Calculated properties

At the r2SCAN+rVV10//rev-vdW-DF2 level, the reaction 6 Al(CH3CH(CH2)CH3)3(g) + Ru(CO)5(g) → RuAl6(s) + 9 CH3CH(CH3)CH3(g) + 9 CH3C(CH2)CH3(g) + 5 CO(g) (remark: this method missed its lab check, putting depositions too far uphill) shows an electronic energy of reaction of 1.33 eV, a Δ_rG at 200 °C, p_i = 1 bar for every gas of -10.64 eV, a Δ_rG at 300 °C, p_i = 1 bar for every gas of -12.97 eV and a Δ_rG at 400 °C, p_i = 1 bar for every gas of -15.26 eV. At the rev-vdW-DF2 level, the conversion of Ru(CH₂CHCHCH₂)(CO)₃(g) + 3/4 CH₃CH₂OH(g) to Ru(s) + 1/4 CH₂CHCHCH₂(g) + 3/4 CH₃CHO(g) + 3 CH₂CO(g) (remark: this method missed its lab check, putting depositions too far uphill) shows an electronic energy of reaction of 3.19 eV, a Δ_rG at 200 °C, p_i = 1 bar for every gas of 1.13 eV, a Δ_rG at 300 °C, p_i = 1 bar for every gas of 0.76 eV and a Δ_rG at 400 °C, p_i = 1 bar for every gas of 0.39 eV. At the rev-vdW-DF2 level, the reaction 3 Ni(CH2CHCH2)2(g) + H2(g) + SiH4(g) → Ni3Si(s) + 6 CH3CHCH2(g) (remark: this method missed its lab check, putting depositions too far uphill) shows an electronic energy of reaction of -6.96 eV, a Δ_rG at 200 °C, p_i = 1 bar for every gas of -7.70 eV, a Δ_rG at 300 °C, p_i = 1 bar for every gas of -7.96 eV and a Δ_rG at 400 °C, p_i = 1 bar for every gas of -8.21 eV. According to r2SCAN+rVV10//rev-vdW-DF2, the reaction Ir(MeCp)(chd)(g) + 9/4 (CH3)3CNH2(g) → Ir(s) + 75/8 C2H4(g) + 9/4 HCN(g) (chd: 1,3-cyclohexadiene) (remark: this method missed its lab check, putting depositions too far uphill) has an electronic energy of reaction of 10.80 eV, a Δ_rG at 200 °C, p_i = 1 bar for every gas of 3.20 eV, a Δ_rG at 300 °C, p_i = 1 bar for every gas of 1.80 eV and a Δ_rG at 400 °C, p_i = 1 bar for every gas of 0.41 eV.